Crystal  Space group  System  Functional  Remark  Quadrupole coupling constant C_Q(²⁷Al) [MHz]  net spin within the atom's Voronoi cell [electrons]
wurtzite AlN  P63mc  Ca on Al's site next to Mg on Al's site, charge 0, spin 1, about Cs symmetry, nucleus: Al with 4 N at 1.87 to 1.88 Å, 4.86 Å from the atom with the most spin, mean of 2 alike  r2SCAN on HSE06 geometries  the ground state is unsure  3.91  -0.004